[r2SCAN] HfPtNiZn (F-43m), point defect Zn_Pt^{×}, 32-atom supercell: average displacement of first-nearest-neighbor atoms away from the defect site = -0.021 Å, max. displacement of host atoms = 0.067 Å
[TM] MnPdP (P4/nmm), point defect V_P^{×}, 24-atom supercell: density of states N(E) averaged over approximately EF ± 0.4 eV = 0.481 states/eV per atom, spin polarisation in the vicinity of the Fermi level = -26.22 %, total spin moment per cell = 18.33 μB, largest local spin magnetic moment μ_spin = 2.576 μB
[PBEsol] FeCoPt (P-6m2): computed electronic band gap = 0.00 eV
[vdW-DF-cx] lutetium vanadate (C2/c), point defect La_Lu, on 1 of 4 sublattice sites (remark: doubtful: it includes the strain energy of another functional's geometry): substitution energy E_sub = 0.14 eV
[r²SCAN+D3(BJ)] ordered Hf0.5Zr0.5Ir2 (F-43m): computed electronic band gap = 0.00 eV
[r2SCAN] TiIr4Al5 (P4/mmm), (110) surface, 6.2 Å thick film: surface formation energy = 2.16 J m-2
[HSE06] CdHgTe2, (001) film, about 12 Å thick (on the ordered crystal's own axes), with Se for the outermost Te: computed smallest direct gap = 1.341 eV
[EV93] RbCl3 (P-1), (100) surface, 22.0 Å thick film (remark: doubtful: the run may have ended in a false, metastable or unconverged electronic or spin state): conduction band minimum below the vacuum level = 4.24 eV
[r²SCAN+SOC] TiNb2Mo6 (P-1), (010) surface, 13.3 Å thick film: computed electronic band gap = 0.00 eV
[r2SCAN] beta-diboron trioxide, (010) surface, 4.6 Å thick film: IP = 8.13 eV
[PBEsol+SOC] MnCrIr6 (P-6m2) (remark: doubtful: it includes the strain energy of another functional's geometry): mixing energy relative to CrIr3 and MnIr3 in the P63/mmc structure = -5.157 meV atom⁻¹
[r²SCAN+D3(BJ)] In2GaSe2S (P3m1), point defect V_In^{×} (next to 1 Ga and 3 S), 36-atom supercell (remark: doubtful: the moment doesn't fit the electron count, so bands are partly filled on this k-mesh): total spin moment per cell = 0.875 μB, largest local spin magnetic moment μ_spin = 0.066 μB
[CHGNet 0.3.0 (machine-learned potential)] Cs4Tl2Rh2BrCl11 (P4mm), far pair: pair binding energy (negative = bound) = 0.028 eV
[PBEsol] RbKNaCuF6 (F-43m): magnetization M = 0.20 μB per atom
[PBEsol] PbHfO3 (P21/m), (010) surface, 5.1 Å film: surface formation energy = 0.95 J m-2
[optB88-vdW] Hf3RuCu2 (P4/mmm), (101) surface, 9.1 Å thick film: density of states N(E) averaged over approximately EF ± 0.2 eV = 1.028 states/eV per atom
[r2SCAN] Ti4Pd (I4/mmm): unit cell dimension a = 3.093 Å, length of lattice vector c = 17.21 Å, mass density = 6.010 g/cm³, nearest-neighbor distance averaged over all atoms = 2.754 Å, smallest interatomic separation = 2.731 Å
[PBEsol] Ag5Se4 (I4/m), (101) surface, 11.8 Å film: density of states N(E) averaged over approximately EF ± 0.2 eV = 0.386 states/eV per atom
[EAM (force field)] NiCuAl2 (R3m) (remark: doubtful: it relaxed to a cell whose proportions differ from the given one's by over 8%): lowest zone-center optical phonon frequency (negative if imaginary) = 83.63 1/cm
[r2SCAN] TaFeSi (Pnma): volume per atom = 13.2 Å3/atom
[r²SCAN+D3(BJ)] Hf2NbTe6 (C2/m), sheet, 2-layer slab: density of states N(E) averaged over approximately EF ± 0.2 eV = 0.462 states/eV per atom
[WC] SnGeSeTe (R3m), (11-20) surface, 8.4 Å film: computed smallest direct gap = 0.939 eV
[optB88-vdW] AgAl6 (I4/mmm): density of states N(E) averaged over approximately EF ± 0.4 eV = 0.328 states/eV per atom
[r2SCAN] hexagonal InGaO3 (P63/mmc), Re substituting for Ga, 12.5% Re: unit cell dimension a = 3.355 Å, length of lattice vector c = 12.09 Å, mean distance between the dopant and its 5 nearest neighbours = 2.052 Å, relative change in volume per atom = 1.698 %